Computed values

harmonic transition-state theory on r2SCAN+rVV10//rev-vdW-DF2 predicts that the reaction Rh(Cp)* → Rh(cyclo[CCHCHCHCH])* + H* on Rh(100) (remark: the same calculation in rev-vdW-DF2 missed its lab check on barriers) has a 200 °C forward rate constant, log10(k/s⁻¹) of 6.9, a 300 °C forward rate constant, log10(k/s⁻¹) of 7.9 and a 400 °C forward rate constant, log10(k/s⁻¹) of 8.5.
HSE06 on r2SCAN geometries gives a Zn atom (bonded to 4 O; 3.64 Å from the defect) (the lower in coupling of 2 such) at interstitial H (charge -1; as a hydroxyl; nearest metals Ga at 2.4 Å, Ga at 2.6 Å, Ga at 2.6 Å, Zn at 2.7 Å and Zn at 2.8 Å) in amorphous oxide with a metal composition of In:Ga:Zn = 1:1:4 (remark: such values missed their lab check; a learned potential made the glass; it may ionize in a larger cell; metals trap two of the electrons, and in HSE06 such forms are almost never as stable as charge +1; includes a lasting rearrangement of the glass) a nuclear quadrupole coupling constant C_Q of ⁶⁷Zn of 27.3 MHz.
r2SCAN+rVV10 predicts that an O atom (in C4H12NOSi; bonded to H and Si; accepting an H bond from O, donating an H bond to O) of the adsorbed product of the step O-SiH2(NHtBu)* + OH → O-SiH(NHtBu)(OH)* + H (earlier: SiH2(NHtBu)2 binds at O-H and loses NHtBu as tBuNH2) on α-cristobalite SiO2(101) with 4.9 single silanols per nm² (coverage 0.61 per nm²) (remark: the product may have lower forms) has an O–H bond length of 0.98 Å, an O–Si bond length of 1.64 Å, a length of the hydrogen bond accepted from oxygen, measured between H and the acceptor of 1.99 Å, a H···O hydrogen-bond length (as donor) of 1.82 Å and a height h above the top non-H atom of the adsorbate-free slab of 1.3 Å.
B3LYP-D4/C-PCM predicts that SiH(GeH3)2-GeH3 + OH⁻ + N(CH3)4⁺ in water, first intermediate of Si-Ge bond cleavage (cluster model of SiGe) (3 further explicit waters, etchant at 1 mol/L, its parts already together, associative path; at this point: adduct) has a length of the Si–Ge bond to the leaving group of 2.385 Å, a Si–O bond distance (new bond) of 1.770 Å and an angle between the newly formed bond and the leaving-group bond of 102 degrees.